First-principles data

compound & case & theory & magnetic moment per atom [μB per atom] \\
\hline
CoC$_2$N$_2$S$_2$ & nanosheet, +3% in-plane biaxial strain & rSCAN & 0.14 \\